With r²SCAN with spin–orbit coupling, we obtain for orthorhombic HgP2 (Pna21) an intrinsic electrical conductivity divided by the relaxation time at 900 K of 0.0018 ×10¹⁸ per Ω m s.
Calculations on TiW3 (Immm) with DFT-r2SCAN yield a vibrational free energy at 50 K of 33 meV per atom, a vibrational free energy at 100 K of 31 meV per atom, a vibrational free energy at 200 K of 14 meV per atom, a vibrational free energy at 298 K of -13 meV per atom, a vibrational free energy at 600 K of -139 meV per atom and a vibrational free energy at 1000 K of -365 meV per atom.